crystal  symmetry  system  theory  remark  result  lab value
P-3m1 Sc2C (01-11)/Fm-3m LiCl (100) interface  -  -  r²SCAN+rVV10  -  shortest interatomic distance across the interface 2.10 angstrom; interface dipole Δ 0.579 eV  -
2D heterostructure MoTeS/PdS2  -  -  HSE06 with r²SCAN's spin-orbit shift  -  calculated band gap Eg of the bottom layer 2.21 eV; calculated band gap Eg of the top layer 1.49 eV  -
I4/mmm TiAl3 (001)/Fm-3m CaF2 (111) interface, coincidence cell 2  -  -  r²SCAN+rVV10  -  shortest interatomic distance across the interface 2.02 angstrom; interface dipole Δ 1.84 eV  -
Fm-3m SrS (100)/I-42d ZnSnAs2 (110) heterostructure, coincidence cell 2  -  -  r²SCAN+rVV10 with HSE06 band edges  -  valence band step from the substrate to the film -1.04 eV; conduction band step from the substrate to the film 1.74 eV  -
A15 W3Si  Pm-3n  -  r²SCAN  -  K0 297 GPa  -
La on a BAs (110) substrate  -  -  r²SCAN  -  interfacial energy per unit area (γ_int) -2.73 J/m²  -
Cmcm YGe3(021) on Fm-3m Cu(100), fit 2  -  -  r²SCAN+rVV10  -  work of interfacial separation 2.27 J/m²; shortest interatomic distance across the interface 2.24 angstrom; contact potential difference Φ(film) − Φ(substrate) -0.101 eV  -
Fm-3m CaS(100) on I-42d AgInS2(101)  -  -  r²SCAN+rVV10  -  work of interfacial separation 0.434 J/m²; shortest interatomic distance across the interface 2.59 angstrom; interface dipole Δ -1.34 eV  -
IrSi on a Si (111) substrate  -  -  r²SCAN with HSE06 band edges  -  electron Schottky barrier 0.760 eV; hole Schottky barrier 0.359 eV  IrSi on Si: Schottky barrier for electrons = 0.93 eV (n-type), Schottky barrier for holes = 0.13 eV (p-type)
Pm-3m Ba3SnO(100) on Fm-3m NaCl(100)  -  -  r²SCAN+rVV10  -  shortest interatomic distance across the interface 2.60 angstrom; interface dipole Δ 0.892 eV  -
Co3 Ni5  P2/m  (001)-oriented surface  r²SCAN  -  E_vac − EF 4.47 eV  -
Ga on ZnS(110)  -  -  r²SCAN  -  interfacial energy per unit area (γ_int) 0.383 J/m²  -
Ga2Ti2O7  I4/m  -  r²SCAN  -  magnetic moment per atom 0.00 μ_B/atom  -
C1 N2 Ta3  P-62m  partner: Cu(111)  r²SCAN+rVV10  -  work of adhesion to Cu(111) (r2SCAN+rVV10) 2.91 J/m²; adhesion-to-cohesion ratio for contact with copper (111) at the r²SCAN-rVV10 level 0.78; r2SCAN+rVV10 interfacial energy with Cu(111) 2.21 J/m²  -
R-3m Bi4Se3(0001) on Pnma MoO3(100)  -  -  r²SCAN+rVV10  this method failed a lab check: work of separation  work of interfacial separation 0.380 J/m²  -
C2/m CuAl (001)/F-43m CuI (110) interface  -  -  r²SCAN+rVV10  -  shortest interatomic distance across the interface 2.49 angstrom; interface dipole Δ -0.389 eV  -
ZnSe/GaAs heterojunction, (110) orientation, at the in-plane lattice constant of GaAs  -  -  HSE06 + SOC  this method failed a lab check: barrier for electrons  conduction band step from the first layer to the second layer -0.0570 eV  the interface of ZnSe with GaAs: conduction band offset = 0.75 eV (in size, (001) face, ZnSe on GaAs(001), Se-rich interface, photoemission)
F-43m ZnS (100)/P63mc ZnO (11-20) heterostructure  -  -  r²SCAN+rVV10 with HSE06 band edges  -  valence band step from the substrate to the film 0.396 eV; conduction band step from the substrate to the film 1.28 eV  the interface of ZnS with ZnO: valence band offset = 1.7 eV (ZnS's edge is the higher, film, 298 K, UPS), conduction band offset = 2.15 eV (ZnS's edge is the higher, film, derived from measured valence band offset and bandgap difference, UPS plus bandgaps)
Hf5 N1 Si3  P63/mcm  -  PBEsol  -  magnetic moment per atom 0.00 μ_B/atom  -
a-Al2O3 with an IrV metal gate  -  -  r²SCAN  a learned potential made the glass  vacuum work function of the electrode cleaved from the insulator 4.20 eV; work of adhesion Wad for rigid separation 2.49 J/m²  -
Fm-3m NaF(100) on Pbca HfO2(010)  -  -  r²SCAN+rVV10 with HSE06 band edges  -  valence band step from the substrate to the film -2.53 eV; conduction band step from the substrate to the film 0.297 eV  -
F-43m AlAs (110)/Fm-3m PbS (100) heterostructure  -  -  r²SCAN+rVV10 with HSE06 band edges  -  valence band step from the substrate to the film -0.182 eV; conduction band step from the substrate to the film 1.35 eV  -
R-3c Al2O3 (01-12)/P63mc GaN (10-10) heterostructure  -  -  r²SCAN+rVV10 with HSE06 band edges  -  valence band step from the substrate to the film -2.03 eV; conduction band step from the substrate to the film 2.97 eV  the interface of GaN with Al2O3: valence band offset = 1.8 eV (in size, film, plasma-enhanced ALD Al2O3, XPS and UPS), conduction band offset = 2.2 eV (in size, film, ALD Al2O3, IPE and C-V)
Pnma SrHfO3 (010)/P-4m2 InGaAs2 (001) [zincblende (100)] heterostructure  -  -  r²SCAN+rVV10 with HSE06 band edges  -  valence band step from the substrate to the film -2.91 eV; conduction band step from the substrate to the film 2.27 eV  -